Simulation summary

r2SCAN predicts that an O atom (bonded to 3 In; 3.19 Å from the defect) at an O vacancy holding two H (charge +2; as one H on metal and a hydroxyl; the missing O was bonded to 4 In; nearest metals In at 2.1 Å, In at 2.1 Å, In at 2.4 Å, In at 2.6 Å and In at 3.5 Å) in glassy In2O3 (remark: not checked against measurements; a learned potential made the glass; without the cell's charged background, about 0.2 eV higher per unit of positive charge; with the core hole its sign may differ) has an initial-state oxygen 1s core-electron binding energy minus its mean value in the film without defects of 0.33 eV and a defect-induced initial-state shift in the O 1s binding energy of the same atom of 0.10 eV.
BEEF-vdW on rev-vdW-DF2 geometries predicts that an ordered monolayer of the phosphonic acid C18H39O3P (R-PO(OH)2 → RPO3H* + H*, R = octadecyl, H* on a surface anion) on bare monoclinic ZrO2(001) (remark: this kind of calculation missed its lab check; at one density or more, includes a rearrangement of the surface; at one density or more, protons moved, so the layer isn't quite the equation's product) has a grafting density that minimizes the energy per molecule (candidates 2.48 and 3.73) of 3.73 molecules/nm².
ωB97M-V/SMD//B3LYP-D4 gives the SiH(OH)2-GeH3 cluster model of SiGe at the third transition state of silicon–germanium bond scission by NH2O⁻ in water (3 further explicit waters, etchant at 1 mol/L, associative path; at this point: H transfer) an IAO partial charge of the central Si of 1.63 e and a q_IAO(leaving Ge) of -0.10 e.
r2SCAN on r2SCAN+rVV10 geometries predicts that a Si atom (bonded to 2 N and 2 C) of intact adsorbed SiMe2(NMe2)2 on α-cristobalite SiO2(101) surface with 4.9 F atoms per nm² (adsorption density 0.61 nm⁻²) has an initial-state Bader charge of Si (no core hole) of 2.90 e, a Bader charge on Si in the core-hole state, including the charge of the hole of 2.30 e and a change in adsorbate Bader electron population from the ground state to the core-hole state (overestimates electron transfer) of 0.07.
r2SCAN + T-matrix and Boltzmann transport gives Ge on Ga's site in ZnInGaO4 [R3m] (ordered model, charge +1, no free-carrier scattering, 1e20 defects/cm³) (remark: this method missed its lab check on dopants that give free carriers; the defect's scattering is probably a little low; the real, disordered material conducts heat much less well) a c-axis lattice thermal conductivity κL at 300 K of 17.0 W/m-K.
HSE06 predicts that a Zn_Si center in zinc-blende SiGe (ordered compound, not a random alloy, M_tot(q = 0) = 2 μB, M_tot(q = -1) = 1 μB) (remark: the spin is unsure; depends on the cell's size; such barriers missed their lab check, and real ones can be far lower) has a non-radiative hole-capture barrier by Marcus theory, starting from charge state -1 of 0.06 eV.
r2SCAN+rVV10 predicts that Te on Se's site in free-standing monolayer WSSe (Janus 2H) (remark: not checked against measurements) has an E_f^0 referenced to solid tellurium and solid selenium of 1.00 eV.
r2SCAN+rVV10//rev-vdW-DF2 predicts that solid Mn(C5H4tBu)2 (molecular solid, P21/c, 2 f.u. per primitive cell) (remark: the same calculation in rev-vdW-DF2 missed its lab check on differences between like compounds; melting and decomposition are ignored) has a log₁₀(P_sat/Pa) at 25 °C of -2.2, a log₁₀(P_sat/Pa) at 50 °C of -0.7, a log₁₀(P_sat/Pa) at 100 °C of 1.7, a log₁₀(P_sat/Pa) at 150 °C of 3.5 and a sublimation temperature T_sub at a vapour pressure of 1 mmHg of 384 K.
r2SCAN on r2SCAN+rVV10 geometries gives a C atom (in C5H4F3O2, which has no bond to the surface; bonded to H and 2 C) of reacted trifluoroacetylacetone (enol) (split into C5H4F3O2 (with no bond to the surface) and H (on N)) on β-Si3N4(0001) with 6.0 NH2 and 6.0 NH per nm² (coverage 0.67 per nm²) (remark: other products may be lower) an initial-state Bader charge of C (no core hole) of 0.06 e, a Bader charge on C in the core-hole state, including the charge of the hole of -1.23 e and a change in adsorbate Bader electron population from the ground state to the core-hole state (overestimates electron transfer) of 0.08.
harmonic transition-state theory on optB88-vdW//rev-vdW-DF2 predicts that the reaction of adsorbed cyclo[C(CHCH2)CH(O)CHCHCH] with adsorbed O to adsorbed cyclo[C(CHCH)CH(O)CHCHCH] and OH on Rh(100) (remark: the same calculation in rev-vdW-DF2 missed its lab check on barriers) has a log10 k_fwd (s⁻¹ per site, unit coverages) at 200 °C of -1.2, a log10 k_fwd (s⁻¹ per site, unit coverages) at 300 °C of 1.2, a log10 k_fwd (s⁻¹ per site, unit coverages) at 400 °C of 2.8 and a log10 kb (s⁻¹ per site, unit coverages) at 300 °C of 1.7.
HSE06 gives a nearest-neighbor Ca_Al–H_i pair in wurtzite aluminum nitride (total spin moment of 1 μB in the -1 charge state and 0 μB in the -2 charge state) (remark: one charge is never the lowest (negative U); the pair isn't bound at some charges; such barriers missed their lab check, and real ones can be far lower) a classical electron-capture energy barrier from the crossing of the configuration-coordinate curves, initial charge -1 of 0.34 eV, a Marcus barrier for electron capture in charge state -1 of 0.47 eV and a non-radiative hole-capture barrier by Marcus theory, starting from charge state -2 of 0.49 eV.
r2SCAN+rVV10 predicts that the reaction Si-N + HCl → Si-Cl + H-N of one molecule with one Si-N bond in non-crystalline SiCN hydrogenated to 21 at.% H (cell formula Si46N32C26H28) (one representative 1.73 Å bond, attacked Si coordinated by 2 N and 2 C, leaving N by 3 Si at 121° and 122° to that bond) (remark: this method missed its lab check on reaction energies; the glass is a bond-switching model; this glass's gap and easiest reactions may be those of defects; the attacked bond doesn't fully break) has a ΔG_rxn (25 °C, each gas at 1 bar) of 2.10 eV, a ΔG_rxn (400 °C, each gas at 1 bar) of 2.67 eV and a ΔG_rxn (900 °C, each gas at 1 bar) of 3.41 eV.